Crystal; Space group; Case; Theory; Remark; Result
non-crystalline In–Ga–Zn oxide with [In]:[Ga]:[Zn] = 10:1:1; -; "In atom (bonded to 6 O; to 5 O without the defect; 2.63 Å from the defect) at interstitial H (charge -1; as a hydroxyl; nearest metals In at 2.5 Å, In at 2.6 Å, In at 2.7 Å, In at 2.7 Å and In at 3.0 Å)"; r²SCAN; "not checked against measurements; a learned potential made the glass; it may ionize in a larger cell; metals trap two of the electrons, and in HSE06 such forms are almost never as stable as charge +1; includes a lasting rearrangement of the glass; without the cell's charged background, about 0.2 eV higher per unit of positive charge; with the core hole its sign may differ"; "initial-state chemical shift of the In 1s binding energy from its mean in the defect-free film 0.43 eV; In 1s binding energy shift in the initial-state approximation, relative to the same atom without the defect -0.40 eV"
GeO₂ on (001)-oriented Ge; -; "O atom (bonded to 2 Ge at 1.76 to 1.77 Å with an angle of 154°; 1.8 Å from the defect's centre; 0.5 Å into the Ge from the interface) at a Ge dangling bond (backed by two Ge and one O) (charge 0; spin moment 1 μB; 0.8 Å into the Ge from the interface) in a stack"; HSE06 ΔSCF; "atoms' shifts narrowly missed their lab check; one small model of the interface; the mean of any spin-split line; includes this model's interface dipole"; O 1s binding energy shift relative to the average inside the defect-free amorphous GeO₂ -1.46 eV
hydroxylated α-Al₂O₃(0001) (15.3 bridging OH/nm²); -; "surface O atom (bonded to H and 2 Al, and to Al of the adsorbate; 0.1 Å above the adsorbate-free surface's top heavy atom; one of 2 alike) beside the adsorbed product of the step O-H* + AlBr3 → O-AlBr2* + HBr, coverage 0.73 per nm²"; HSE06 ΔSCF on r²SCAN+rVV10 geometries; "its lab check passed, but had no case like this; the product may have lower forms"; "E_B(O 1s) (adsorbate-free surface E_vac = 0, calibrated to one experimental line) 536.50 eV; O 1s chemical shift referenced to the substrate's own O 1s line 2.35 eV"
AlN; -; silicon-yttrium pair (Si_Al–Y_Al), charge -1, atom: Si with 4 N at 1.80 to 2.26 Å and 1 Al at 2.57 Å, part of the defect; HSE06 ΔSCF on r²SCAN geometries; "such values missed their lab check; the frozen core may make Si's shifts 10 to 20% too large"; Si 2p core-level shift with respect to Si_Al in the +1 charge state -2.65 eV
HfO2; Pca21; Sr on Hf's site next to Sr on Hf's site, charge -1, spin 1/2, about C1 symmetry, nucleus: Hf with 7 O at 2.01 to 2.29 Å, 2.09 Å from the atom with the most spin; r²SCAN on HSE06 geometries; the electron may be partly the host's own; spin density integrated over the atom's Voronoi cell -0.010 electrons
a-In-Ga-O (cation ratio In:Ga = 2:1); -; "Ga atom (neighbours O at 1.83, 1.84 and 1.88 Å; H at 1.60 Å; nearest metal Ga at 3.10 Å; 1.6 Å from the defect) at an O vacancy holding one H (charge 0; as H on metal; the missing O was bonded to 2 In and 2 Ga; nearest metals Ga at 1.9 Å, Ga at 2.1 Å, In at 2.2 Å, In at 2.6 Å and Ga at 3.4 Å)"; HSE06 on r²SCAN geometries; "a learned potential made the glass; the structure isn't a minimum in HSE06; it may ionize in a larger cell; this form is never the stable one in HSE06"; "s contribution to the local spin moment in the PAW sphere 0.018 electrons; p-projected spin density integrated over the atomic PAW sphere 0.023 electrons; d-orbital spin population in the atom's PAW sphere 0.003 electrons"
clean W(110); -; "band of the rock of CH3 bonded to Si (mixed with the rock of CH3 bonded to Si and W; the lower in wavenumber of 2 such; one mode per cell) at the reacting site after the step SiMe3(NMe2) → SiMe3* + NMe2*, 1.1 nm² cell"; rev-vdW-DF2; "not checked against measurements; the product may have lower forms"; IR band intensity per simulation cell (electric field along the surface normal) 0.3 km/mol
interstitial O in amorphous In-Zn oxide (In:Zn = 2:1); -; mean over sites; HSE06 + transition-state theory with r²SCAN prefactors; "a learned potential made the glass; not checked against measurements; it may sooner change its charge at most sites; a lower hop is often missed"; "log₁₀(k/s⁻¹) for lowest-barrier transfer of the O–O bond to a new O pair, q = 0, 100 °C -5.7; log₁₀(k/s⁻¹) for lowest-barrier transfer of the O–O bond to a new O pair, q = 0, 250 °C -0.2; log₁₀(k/s⁻¹) for lowest-barrier transfer of the O–O bond to a new O pair, q = 0, 400 °C 2.9"
gaseous MnOF; -; name: fluorooxomanganese; G0W0@ωB97X-D3(BJ)//ωB97X-D3(BJ); "not checked against measurements; spin-contaminated"; "negative of the energy of occupied level 1 relative to vacuum, counted from the highest, degenerate levels grouped 10.8 eV; negative of the energy of occupied level 2 relative to vacuum, counted from the highest, degenerate levels grouped 11.1 eV; negative of the energy of occupied level 3 relative to vacuum, counted from the highest, degenerate levels grouped 12.4 eV; negative of the energy of occupied level 4 relative to vacuum, counted from the highest, degenerate levels grouped 12.7 eV; negative of the energy of occupied level 5 relative to vacuum, counted from the highest, degenerate levels grouped 13.0 eV; negative of the energy of occupied level 6 relative to vacuum, counted from the highest, degenerate levels grouped 13.0 eV"
gas-phase dissociative electron attachment e⁻ + MnEt(CO)5 → Mn(CO)5⁻ + C2H5; -; -; r²SCAN-D4//ωB97X-D3(BJ); "not checked against measurements; the double hybrid and the other functionals disagree"; 0 K thermochemical threshold energy -1.19 eV
bond scission in CH₂N* forming HCN* + H* on Al-terminated θ-CuAl₂(001) after preadsorption of 8.2 N atoms nm⁻²; -; 1.46 nm² cell; RPBE//rev-vdW-DF2; "the surface itself rearranges; the layer rearranges into a higher form than its reference, and a lower one may exist; the layer rearranges into a lower form than its reference; the layer has a lower arrangement that the search missed; the search may have missed a lower arrangement of the layer; may include a further rebuilding of the surface"; reverse activation barrier from the separately adsorbed products 0.47 eV
the reaction Ir(EtCp)(cod)* → Ir(EtCp)* + cod* on Ir(111) precovered with 0.6 (EtCp) per nm²; -; 1.61 nm² cell, cod: 1,5-cyclooctadiene; harmonic transition-state theory on RPBE//rev-vdW-DF2; "a lower path, on which other bonds change too, may exist; DFT didn't follow the whole path; may be too fast, as any rise to the separated fragments isn't counted; the reactant is unbound in this method, so this means little"; "log₁₀ of the forward rate constant k_f (s⁻¹) at 200 °C -4.5; log₁₀ of the forward rate constant k_f (s⁻¹) at 300 °C -1.3; log₁₀ of the forward rate constant k_f (s⁻¹) at 400 °C 0.9"
Ga solute at the Σ13 (510)/[001] symmetrical tilt grain boundary of bcc Mo; -; one solute atom per 0.76 nm²; GGA-PBEsol; the same calculation in r2SCAN missed its lab check; segregation energy at the preferred site with respect to the substitutional position in bulk Mo (negative = exothermic) -0.58 eV
Hf-substituted wurtzite Al₀.₇₅Sc₀.₂₅N (cation-site fraction 6.25%) with compensating cation vacancies (cation-site fraction 2.08%); -; (0001) film at -3% biaxial strain, one quasi-random Al32Sc12Hf3N48 cell, uniform polarization reversal through the layered hexagonal structure; HSE06 on r²SCAN+rVV10 geometries; not checked against measurements; ferroelectric switching barrier 386.9 meV per formula unit
H/Si(001)-(2×1) (fully covered apart from the reacting sites); -; "band of the wag of BH2 bonded to Ge and Si (mixed with the bend of SiH bonded to B and two Si; one mode per cell) at the reacting site after the step BH3(g) → BH2* + H* (at the two atoms of one dimer (bare Si and bare Ge)), 2.4 nm² cell"; GGA-PBEsol; "not checked against measurements; other bonds also changed, which the equation doesn't show; the product may have lower forms; rough, from few k-points"; infrared intensity per cell, sum of the two in-plane polarizations 40 km/mol
bond scission of adsorbed CH₂CCH that gives CHCCH* and H* on rhodium (100); -; -; non-spin-polarized r²SCAN+rVV10//rev-vdW-DF2 in VASP; "the same calculation in rev-vdW-DF2 missed its lab check; these minima needn't be the lowest"; "forward activation energy from the local minimum immediately preceding the transition state 0.793 eV; reverse barrier height measured from the first local minimum past the saddle point 0.585 eV"
h-BN; -; aluminum-vacancy pair (Al_B–V_N), at the measured lattice, charge 0, spin 1/2, about C2 symmetry, nucleus: Al with 2 N at 1.79 Å, part of the defect, 2.19 Å from the atom with the most spin; DD-PBE0 on HSE06 geometries; -; "²⁷Al quadrupolar coupling constant 33.9 MHz; spin density integrated over the atom's Voronoi cell 0.121 electrons"
the gas-phase ligand exchange YCl3 + Al(C2H5)3 → Y(C2H5)Cl2 + Al(C2H5)2Cl; -; -; PW6B95-D3(BJ)//ωB97X-D3(BJ); not checked against measurements; enthalpy change from reactants to products at 298 K 46.4 kJ mol⁻¹
AlF* + H* → Al* + HF* on the Al-terminated Ni₂Al₃(101̄1) surface; -; -; harmonic transition-state theory on optB88-vdW//rev-vdW-DF2; "the same calculation in rev-vdW-DF2 missed its lab check on barriers; a lower path, on which other bonds change too, may exist"; "log10 of the forward reaction rate per site in s⁻¹ at unit coverages and 200 °C -15.4; log10 of the forward reaction rate per site in s⁻¹ at unit coverages and 300 °C -10.5; log10 of the forward reaction rate per site in s⁻¹ at unit coverages and 400 °C -7.0; log10 of the backward rate constant in site⁻¹ s⁻¹ at 300 °C and unit coverages 7.9"
β-Ga₂O₃; -; titanium-oxygen pair (Ti_Ga–Oᵢ), charge +1, on the Ga site with 6 O at 1.94 to 2.07 Å and the O site with 3 Ga at 1.84 to 1.94 Å; r²SCAN; -; "atoms-in-molecules (AIM) charge of one oxygen atom 1.0 Å from the defect's center -0.62 e; atoms-in-molecules (AIM) charge of one oxygen atom 1.5 Å from the defect's center -0.74 e; Bader charge of one O atom 2.1 Å from the defect center (lower value of the 2 types at that distance) -1.29 e; partial charge q from Bader analysis of one O atom 2.1 Å away from the defect center, the higher in signed value of 2 types there -1.23 e; atoms-in-molecules (AIM) charge of one oxygen atom 2.5 Å from the defect's center -1.25 e; atoms-in-molecules (AIM) charge of one oxygen atom 2.6 Å from the defect's center -1.30 e"
GaN; -; aluminum-aluminum pair (Al_Ga–Al_Ga), charge 0, atom: Al with 4 N at 1.89 to 1.90 Å, part of the defect; r²SCAN; -; ground-state q_Bader(Al) 2.41 e
gas-phase protolysis NbH3Cp2 + CH3OH → NbH2(CH3O)Cp2 + H2; -; -; ωB97X-D3(BJ); -; "ΔS‡ (298 K, 1 bar, singlet path, vs. separated reactants) -164.4 J/(mol K); ZPVE term in the enthalpy barrier for the singlet channel with respect to infinitely separated reactants -4.3 kJ mol⁻¹"
Ru(0001), with a quarter layer of O in hcp hollows (2×2); -; "Cl atom (in Cl4W; bonded to W, and to 2 Ru of the surface; Cl-W 2.57 Å, Cl-surface Ru 2.51 to 2.62 Å) of reacted WCl6 (split into Cl4W (on O and Ru) and 2 × Cl (on Ru)), coverage 0.99 per nm²"; r²SCAN ΔSCF on r²SCAN+rVV10 geometries; "not checked against measurements; other products may be lower"; "ΔBE(Cl 2p3/2) vs. Cl bonded to W in WCl₆(g) (adsorbate-free surface work function Φ added) -1.56 eV; Cl 2p3/2 BE shift, initial-state part (adsorbate-free surface WF added, reference: Cl bonded to W in gas-phase WCl₆) 0.72 eV; electronic relaxation part of the work-function-corrected chlorine 2p3/2 XPS shift vs. Cl attached to W in WCl₆ vapour (Φ of the adsorbate-free surface added) -2.28 eV"
the gas-phase silylation RhCl3 + SiHCl3 → Rh(SiCl3)Cl2 + HCl; -; -; ωB97M-V//ωB97X-D3(BJ); -; "Eckart-barrier tunneling enhancement factor at the highest saddle point at 100 °C 1; Eckart-barrier tunneling enhancement factor at the highest saddle point at 200 °C 1; Eckart-barrier tunneling enhancement factor at the highest saddle point at 300 °C 1; Eckart-barrier tunneling enhancement factor at the highest saddle point at 400 °C 1"
gas-phase abstraction SiH(N(CH3)2)3 + OH → SiH(N(CH2)(CH3))(N(CH3)2)2 + H2O; -; -; r²SCAN-D4//ωB97X-D3(BJ); -; enthalpy change from reactants to products at 298 K -116.4 kJ mol⁻¹
amorphous In-Ga-Zn oxide (In:Ga:Zn = 2:1:3); -; "O atom (neighbours Zn at 1.98 Å (which has 4 O), In at 2.08 Å (5 O), Zn at 2.28 Å (5 O), In at 2.30 Å (5 O); 2.66 Å from the defect) at interstitial H (charge -1; as H on metal; nearest metals Zn at 1.6 Å, In at 1.9 Å, In at 3.1 Å, In at 3.3 Å and Zn at 3.5 Å)"; r²SCAN; "such values missed their lab check; a learned potential made the glass; usually not the lowest form at this charge"; "¹⁷O quadrupole coupling constant (C_Q) 4.10 MHz; EFG tensor asymmetry 0.12"
the gas-phase oxygen transfer Ir(C2H4)(acac) + N2O → IrO(C2H4)(acac) + N2; -; acac: acetylacetonate; ωB97M-V//ωB97X-D3(BJ); spin-contaminated; "Eckart transmission coefficient at 100 °C for the highest-energy transition state of the singlet path 1; Eckart transmission coefficient at 200 °C for the highest-energy transition state of the singlet path 1; Eckart transmission coefficient at 300 °C for the highest-energy transition state of the singlet path 1; Eckart transmission coefficient at 400 °C for the highest-energy transition state of the singlet path 1"
amorphous In-Ga-Zn oxide (In:Ga:Zn = 1:3:6); -; "Zn atom (bonded to 3 O and 1 H; to 4 O without the defect; 1.72 Å from the defect) at interstitial H (charge -1; as H on metal; nearest metals Zn at 1.6 Å, Zn at 1.7 Å, Zn at 2.8 Å, Zn at 2.8 Å and Ga at 2.9 Å)"; r²SCAN; "such values missed their lab check; a learned potential made the glass; usually not the lowest form at this charge; includes a lasting rearrangement of the glass; the sign means little, as η is near 1"; "⁶⁷Zn C_Q -14.6 MHz; EFG tensor asymmetry 0.90"
YAG (Y₃Al₅O₁₂); Ia3̄d, cubic; nickel at the yttrium position (Ni_Y); DD-RSH-CAM; "a further charge may be stable; this method missed its lab check"; lower limit of the stable charge states -2 e
Si0.5Ge0.5(100), with OH on each dimer's Si and H on its Ge, on alternate sides of the row; -; band of the antisymmetric deformation of CH3 bonded to N (12 modes per cell) at the reacting site after the step O-H* + Hf(NMe2)4 → O-Hf(NMe2)3* + HNMe2, 1.2 nm² cell; r²SCAN+rVV10; "one random arrangement of the alloy; the product may have lower forms"; "harmonic frequency ω of the band's lowest-frequency mode 1438 cm-1; highest harmonic frequency in the band 1508 cm-1"
third transition state in the aqueous cleavage of the Ti-O bond of Ti(OH)3-OTi(OH)3 (a cluster model of TiO2) by HO2⁻ (keeping its O-O bond); -; "3 further explicit waters, etchant at 1 mol/L, a path on which the metal first binds the new group; at this point: H transfer"; B3LYP-D4/C-PCM; -; "internuclear distance of the scissile Ti–O bond to the leaving group 1.762 Å; magnitude of the imaginary frequency ν‡ 589 cm-1"
4H-SiC; -; phosphorus-fluorine pair (P_Si–Fᵢ), 4H polytype, charge +1, spin 1/2, on the quasi-cubic site of Si, about C1 symmetry, nucleus: Si with 4 C at 1.83 to 1.88 Å, 1.83 Å from the atom with the most spin; HSE06; "this charge is never the stable one; the isotropic part lacks core polarization"; "isotropic HFCC of ²⁹Si 32.6 MHz; axial spin-dipolar term b of the ²⁹Si A-tensor (A∥ = a_iso + 2b) 0.70 MHz"